Computed values

When the gas-phase dissociative ionization e⁻ + LaMeCl2 → LaCl2 + CH3⁺ + 2 e⁻ is calculated with B2GP-PLYP-D3(BJ)//ωB97X-D3(BJ) (remark: not checked against measurements), the 0 K thermochemical threshold energy is 12.43 eV.
We ran LAK on r2SCAN geometries on an O atom (bonded to 3 In and 1 Ga at 1.92 to 2.33 Å) in amorphous In-Ga mixed oxide with a molar In-to-Ga ratio of 3:1 (undefected host, quenched structure no. 1) (remark: such values missed their lab check; a learned potential made the glass) and found that its ¹⁷O NMR quadrupolar coupling parameter C_Q is 0.87 MHz.
When the aqueous-phase process SiF2(NH2)(NHSiH3) + H3PO4 → SiH3(NH2) + SiF2(NH2)(OP(O)(OH)2) (solutes in molecular (undissociated) form, 1 M in pure water, implicit solvation only) is calculated with ωB97M-V/SMD//B3LYP-D4 (remark: checked against only a few measurements), the ΔG at 25 °C is -19.2 kJ mol⁻¹ and the electronic energy of reaction is -19.4 kJ mol⁻¹.
When polar orthorhombic (Pca21) Hf0.5Zr0.5O2 with Ge on 6.25% of the cation sites and uncompensated vacancies on 3.12% of the O sites (stress-free, one quasi-random Hf15Zr15Ge2O62 cell, single domain, axis 1 the long one and 3 along the polarization as counted from fluorite) is calculated with r2SCAN+rVV10 (remark: not checked against measurements; functionals disagree widely), the piezo coefficient d33 is -4.6 pm/V and the thin-film piezoelectric coefficient d33,f along c, substrate-clamped is -6.65 pm/V.
When Sn on Si's site next to interstitial C in diamond cubic Si [Fd-3m] (charge +1, spin 1/2, about Cs symmetry, nucleus: Si with 4 Si at 2.33 to 2.36 Å, 3.2 Å from the atom with the most spin, mean of 2 alike) is calculated with r2SCAN on HSE06 geometries (remark: sensitive to the k-mesh), the integrated spin magnetization in the atom's Voronoi volume is 0.037 electrons.
When an O atom (bonded to 1 In and 3 Zn; to 1 In and 2 Zn without the defect; 2.52 Å from the defect) at interstitial H (charge -1; as H on metal; nearest metals Zn at 1.7 Å, Zn at 1.7 Å, Zn at 2.6 Å, In at 3.0 Å and Zn at 3.1 Å) in amorphous In-Zn mixed oxide with a molar In-to-Zn ratio of 1:3 is calculated with LAK on r2SCAN geometries (remark: such values missed their lab check; a learned potential made the glass; usually not the lowest form at this charge; includes a lasting rearrangement of the glass), the ¹⁷O NMR quadrupolar coupling parameter C_Q is -3.84 MHz.
When H2(ads) on Ir(111) with an initial EtCp coverage of 1.2 per nm² (simulation cell of 1.61 nm² in the surface plane) is calculated with r2SCAN+rVV10//rev-vdW-DF2 (remark: the same calculation in rev-vdW-DF2 missed its lab check on clean surfaces; the clean surface's cell may differ in width), the E_ads − E_ads(clean surface), positive if weaker is -0.04 eV.
When one Mo interstitial in porous carbon-doped oxide (SiCOH) with a methyl-to-Si ratio of 2/3 (total charge +1, sample mean over the set of cells) is calculated with PBEsol on r2SCAN geometries (remark: not checked against measurements; the glass is a bond-switching model; an electronic state is unsure; a saddle is unconfirmed; a lower path may be missing), the diffusion barrier for 10 Å of travel starting at the global-minimum site is 2.66 eV.
When gaseous WCl5(OEt) (name: pentachloro(ethoxo)tungsten) is calculated with binary-encounter-Bethe (BEB) theory on Hartree-Fock orbitals with an ωB97M-V threshold (remark: not checked against measurements; Hartree-Fock's electronic state may differ from DFT's), the total electron impact ionisation cross-section at 12 eV is 0.169 Å², the total electron impact ionisation cross-section at 15 eV is 2.20 Å², the total electron impact ionisation cross-section at 20 eV is 7.84 Å², the total electron impact ionisation cross-section at 30 eV is 16.1 Å², the total electron impact ionisation cross-section at 50 eV is 23.2 Å² and the total electron impact ionisation cross-section at 70 eV is 24.8 Å².
When Si/Ti-terminated TiSi(210) with one Si atom 3.4 Å below the surface replaced by As (axes b < c < a) is calculated with BEEF-vdW on rescaled rev-vdW-DF2 geometries (remark: the same calculation in rev-vdW-DF2 missed its lab check on pure metals), the As-on-Si defect formation energy E_f (chemical potentials: gas-phase AsH3 − 3/2 H2 for As, elemental solid for Si) is -0.31 eV and the E_segr from a like site at 5.0 Å depth to this site (negative if exothermic) is 0.00 eV.
We ran r2SCAN + harmonic transition-state theory on V_N near the Si3N4/GaN interface on the polar faces of GaN (1.2 Å into the amorphous Si3N4 from interface 1, the Ga face, (0001), of GaN against Si3N4, total charge +2, reaction: H in the N vacancy → the vacancy + H on a nearby anion) (remark: one path at one site in one model; a higher saddle may be missing; more than one step, with one saddle converged; only H's modes are counted, with one too many at the saddle; no tunnelling; not checked against measurements) and found that its ratio of forward rate constants for H and D, kf(H)/kf(D), at 125 °C is 0.5 and its ratio of forward rate constants for H and D, kf(H)/kf(D), at 400 °C is 0.7.
We ran transition-state theory on r2SCAN+rVV10 on H2O adsorbed on a full inhibitor layer of acetylacetone (enol) (bound by Hacac + OH* → C5H7O2* + H2O; 3.0 per nm²) on hydroxylated m-ZrO2(-111) with 4.5 bridging OH/nm² (cell footprint 1.33 nm², gas pressure set to 10 Pa) (remark: this method missed its lab check on layers' densities and losses) and found that its base-10 logarithm of the equilibrium fractional coverage of the intact adsorbate at 250 °C, without reactions is -4.6.
When the gas-phase reaction Hf(CH2tBu)(NMe2)3 → Hf(NMe2)3 + CH2tBu is calculated with PBE0-D3(BJ), the interatomic distance from hafnium to the carbon atom of the leaving ligand in the reactant is 2.251 Å, the Σ(Wiberg-Mayer bond orders) to the leaving ligand is 0.77, the reciprocal of the compliance constant of the bond that breaks is 166 N/m, the q_Bader(leaving ligand) in the reactant is -0.60 e and the vertical bond dissociation energy, electronic energy only is 365 kJ mol⁻¹.
When an H atom (of a hydroxyl; nearest O at 0.975 and 1.80 Å; its O has Zn at 2.10 Å (which has 5 O), In at 2.12 Å (6 O), In at 2.25 Å (6 O)) at interstitial H (charge -1; as a hydroxyl; nearest metals Zn at 2.1 Å, Ga at 2.4 Å, In at 2.5 Å, Zn at 2.6 Å and Zn at 2.7 Å) in InGaZnO4 in the amorphous state is calculated with LAK on r2SCAN geometries (remark: such values missed their lab check, which had only other elements; a learned potential made the glass; metals trap two of the electrons, and in HSE06 such forms are almost never as stable as charge +1; includes a lasting rearrangement of the glass), the ²H QCC (C_Q) is 0.246 MHz and the asymmetry parameter of the nuclear quadrupole interaction is 0.11.
When one Li atom on suspended single-layer 1T-SnS2 with a closest-spaced pair of V_S, one per face (where the atom settles on the sheet) is calculated with r2SCAN+rVV10 (remark: this method missed its lab check), the d⊥ from the sheet mid-plane is 2.87 Å.
We ran scalar-relativistic r2SCAN on a free pair of neutral zirconium and barium atoms (lowest state identified, spin-unrestricted SCF) and found that its spin-squared expectation value ⟨S²⟩ at 0.8 Å is 2.01, its spin-squared expectation value ⟨S²⟩ at 0.9 Å is 2.01, its spin-squared expectation value ⟨S²⟩ at 1 Å is 2.01, its spin-squared expectation value ⟨S²⟩ at 1.1 Å is 2.02, its spin-squared expectation value ⟨S²⟩ at 1.2 Å is 2.02 and its spin-squared expectation value ⟨S²⟩ at 1.3 Å is 6.01.
When the aqueous cleavage of the Si-O bond of Si(CH3)(OH)2-OSiH3 (a cluster model of a low-k organosilicate) by water (helped by F⁻) (3 additional explicit H₂O, etchant at 1 mol L⁻¹, associative reaction path) is calculated with ωB97M-V/C-PCM//B3LYP-D4 (remark: this method missed its lab check; a lower path may exist), the overall free-energy barrier ΔG‡ (25 °C, largest climb from the reactants or any earlier minimum) is 93.0 kJ mol⁻¹ and the log10 of the reaction rate per bond in 1/s from the Eyring equation at 25 °C with 1 M etchant is -3.5.
When gaseous SbBr (name: antimony monobromide) is calculated with CCSD(T)//ωB97X-D3(BJ) (remark: not checked against measurements), the vertical ionization potential is 8.25 eV, the IP_ad is 8.23 eV, the vertical electron affinity EA_v is 1.43 eV, the adiabatic electron affinity is 1.58 eV and the vertical photodetachment energy of the anion is 1.62 eV.
When monoclinic Mo4O11 is calculated with r2SCAN+rVV10//rev-vdW-DF2 (remark: not checked against measurements; has imaginary modes; its phonons are doubtful), the Gibbs formation energy at 200 °C under 1 bar O2, from solid Mo, harmonic phonons is -1.798 eV per atom, the Gibbs formation energy at 300 °C under 1 bar O2, from solid Mo, harmonic phonons is -1.734 eV per atom and the Gibbs formation energy at 400 °C under 1 bar O2, from solid Mo, harmonic phonons is -1.670 eV per atom.
We ran transition-state theory on optB88-vdW//r2SCAN+rVV10 on tetrakis(tert-butoxo)hafnium adsorbed on a full inhibitor layer of (dimethylamino)trimethylsilane (bound by SiMe3(NMe2) → SiC5H14N* + ½ H2; 1.9 per nm²), less one molecule per cell, on bare Ru(0001) (1.57 nm² cell) (remark: not checked against measurements; the inhibitors move aside, over an unknown barrier; with estimated vibrations) and found that its Arrhenius activation energy of molecular desorption at 250 °C is 1.39 eV, its log10 k_des (k_des in s⁻¹) for desorption of the intact molecule at 150 °C is 4.2, its log10 k_des (k_des in s⁻¹) for desorption of the intact molecule at 250 °C is 7.4 and its log10 k_des (k_des in s⁻¹) for desorption of the intact molecule at 350 °C is 9.6.
When a Ga atom (bonded to 5 O at 1.86 to 2.11 Å) in amorphous In-Ga-Zn oxide (In:Ga:Zn = 2:1:1) (defect-free, quenched sample 2) is calculated with LAK on r2SCAN geometries (remark: such values missed their lab check; a learned potential made the glass), the ⁷¹Ga quadrupolar coupling constant C_Q is -15.6 MHz.
When the gas-phase reaction Hf(CH3O)3Cp + Si(OH)(CH3)(OSiH3)2 → Hf(OSi(CH3)(OSiH3)2)(CH3O)2Cp + CH3OH (second reactant: a molecular model of a silanol beside a methyl; surface modeled: a low-k organosilicate) is calculated with PBE0-D3(BJ)//ωB97X-D3(BJ) (remark: not checked against measurements; the saddle lies below the separated products), the enthalpy of activation at 298 K (singlet pathway, from separated reactants) is -48.8 kJ mol⁻¹.
We ran PBEsol on r2SCAN+rVV10 geometries on a (001) superlattice of perovskite SrTiO3 and BaZrO3 (2 and 2 cation planes in turn, stress-free, space group Pc, pseudocubic axes a ≤ b) (remark: not checked against measurements) and found that its site-averaged aa component of the O Born effective charge tensor is -2.80 e, its mean Born charge of oxygen in the b direction is -2.80 e and its ⟨Z*cc⟩ of O is -2.97 e.
When Zr on Si's site next to a vacancy of Si in alpha-quartz SiO2 [P3221] (charge -1, spin 1/2, about C1 symmetry, nucleus: Si with 4 O at 1.61 Å, 3.26 Å from the atom with the most spin) is calculated with DD-PBE0 on HSE06 geometries (remark: the isotropic part lacks core polarization), the Si-29 contact hyperfine constant is 0.28 MHz and the axial spin-dipolar term b of the ²⁹Si A-tensor (A∥ = a_iso + 2b) is -0.35 MHz.